α-Al2O3, N interstitial (N_i), charge 0, spin 1/2, about C1 symmetry, nucleus: Al with 5 O at 1.80 to 2.00 Å and 1 N at 2.04 Å, 2.04 Å from the atom with the most spin by DD-PBE0 on HSE06 geometries (remark: the isotropic part lacks core polarization) → ²⁷Al Fermi contact coupling A_iso 45.8 MHz, b(²⁷Al) = (A∥ − A_iso)/2 7.13 MHz
HfSiO4 (space group I41/amd), Al on Si's site, charge +1, spin 1, about C2 symmetry, nucleus: Al with 4 O at 1.68 to 1.79 Å, part of the defect, 1.79 Å from the atom with the most spin by PBEsol on HSE06 geometries (remark: a lower, rearranged state exists; not a gapped ground state in this method; the isotropic part lacks core polarization) → ²⁷Al Fermi contact coupling A_iso -16.0 MHz, b(²⁷Al) = (A∥ − A_iso)/2 0.46 MHz